Computed values

Q: What does PBEsol give for D019 Ti3Ga (P63/mmc)?
A: The Allen–Dynes logarithmic average frequency is 21.9 meV and the λ⟨ω²⟩ is 147 meV².

Task: estimate the PBEsol result for Ba2Bi2Sb (Imm2).
Answer: Allen–Dynes logarithmic average frequency 6.2 meV, clean-limit London penetration depth 79 nm, ξ_clean 78 nm, superconducting gap anisotropy on the Fermi surface 65 % and λ⟨ω²⟩ 58 meV²

Task: estimate the PBEsol result for Pt2ZnGe3 (P-4m2).
Answer: Allen–Dynes logarithmic average frequency 10.1 meV, clean-limit London penetration depth 45 nm, ξ_clean 1674 nm and λ⟨ω²⟩ 97 meV²

Task: estimate the PBEsol result for Sr2Rh5B4 (Fmmm).
Answer: Allen–Dynes logarithmic average frequency 28.0 meV, clean-limit London penetration depth 75 nm, ξ_clean 65 nm, superconducting gap anisotropy on the Fermi surface 103 % and λ⟨ω²⟩ 906 meV²